Simulation summary

At the MACE-MPA-0 (machine-learned potential) level, a tetragonal Ir2V(101) slab [I41/amd] (7.4 Å thick film) shows a surface energy σ of 2.95 J/m².

At the WC level, a tetragonal HfScMg(100) slab [P4/nmm] (6.3 Å thick film) (remark: doubtful) shows a near-Fermi-level density of states (DOS, window half-width ≈ 0.2 eV) of 1.385 states/eV per atom.

According to DFT-PBEsol, a neutral aluminum-site vacancy (5-fold site) in orthorhombic Al3InPd4La2 [C222] (30-site supercell) has a near-Fermi-level density of states (DOS, window half-width ≈ 0.4 eV) of 0.642 states/eV per atom.

At the MACE-MPA-0 (machine-learned potential) level, rhombohedral LaBaNO [R3m] shows a volume per atom of 20.0 Å^3/atom.

According to DFT-HSE06, monoclinic Pd3RuGe4 [Pm] has a calculated bandgap energy of 0.00 eV.

At the SCAN+rVV10 level, a tetragonal ScRbO2(110) slab [I-42d] (10.5 Å thick film) shows an ionization potential of 4.50 eV.

At the DFT-PBEsol level, zinc on the niobium site (site 3 of 3) in tetragonal Nb7BaO9 [P4/mmm] (1-in-14 replacement) shows a substitution energy of 2.56 eV.

At the DFT-PBEsol level, the (001) surface of MnFe4 [I4/mmm] (14.0 Å film) shows a total magnetic moment per atom of 2.06 μB/atom.